| Formula | Symmetry | System | Functional | Remark | Result |
|---|---|---|---|---|---|
| AlInCu2S4 | I-4 | - | r2SCAN+D3(BJ)-ATM | - | E_f -0.9 eV atom⁻¹ |
| BiZnI | Cmcm | ε_[001] = -0.8%, uniaxial | MACE-MPA-0+D3(BJ) (machine-learned potential) | - | volume 34 A^3/atom |
| ordered CdS0.25Te0.75 | P3m1 | - | DFT-HSE06 | - | calculated direct band gap 1.105 eV |
| Ga5Al3Sb4As4 | Amm2 | -3% uniaxial strain along [100] | DFT-PBEsol | - | strain energy per atom 7.140 meV atom⁻¹; uniaxial stress (tension positive) -2.987 GPa |
| MoWAl4 | Cmmm | - | DFT-HSE06 | - | volume 15 A^3/atom |
| ScCdAgSe3 | Cm | - | DFT (LDA) | doubtful | mh* (harmonic average over directions) 0.481 m_e |
| Cd2Cs2SPo2 | C2/m | ε_[001] = +1%, uniaxial | DFT-HSE06 | - | volume 40 A^3/atom |
| Li2TiN2 | P-3m1 | -1.2% uniaxial strain along [1-100] | DFT-PBEsol | - | volume 9 A^3/atom |